Simulation summary

Calculations on the reaction OH(surface) + 1/2 F2(g) → F(surface) + 1/2 O2(g) + 1/2 H2(g) on hydroxylated tetragonal SrTiO3(001) surface with SrO termination in reconstructed form, carrying OH that bridge two Sr and lattice OH, after 6.6 OH per nm² were exchanged for F (1.21 nm² surface cell) with r2SCAN+rVV10 (remark: not checked against measurements) yield a coverage-averaged reaction energy, 0 → this coverage of -0.95 eV. With RPBE//r2SCAN+rVV10, we obtain for the reaction HF(g) → HF(surface, split or whole) on Ge(111) bearing one H per top Ge atom, following adsorption of 0.8 HF per nm² (1.25 nm² surface cell) (remark: r2SCAN+rVV10 missed its lab check on metals; a rebuilt layer, which a real surface needn't reach) a coverage-averaged reaction energy, 0 → this coverage of 0.46 eV. With r2SCAN+rVV10, we obtain for the reaction F(g) → F(surface) on Rh(100) surface carrying 7.0 adsorbed fluorine atoms per nm², with no termination before adsorption (1.15 nm² surface cell) (remark: this method missed its lab check; its electronic state is in doubt) a coverage-averaged reaction energy, 0 → this coverage of -3.97 eV.